DFT results

formula  space group  method  Voigt–Reuss–Hill shear modulus [GPa]  isotropic Young's modulus in the Voigt–Reuss–Hill (VRH) scheme [GPa]  ν_VRH  isotropic aggregate VP [km s⁻¹]  polycrystalline shear wave velocity [km s⁻¹]  elastic Debye temperature θD [K]
Nb4MnRu  #59  PET-OMat-S (machine-learned potential)  70.70  189.9  0.343  5.755  2.813  370.7